According to r²SCAN, HfNiBi (space group Pmma, No. 51) has a formation energy of -0.40 eV per atom.
According to r²SCAN, WTc2Ru5 (space group Amm2, No. 38) has a bulk modulus of 332 GPa.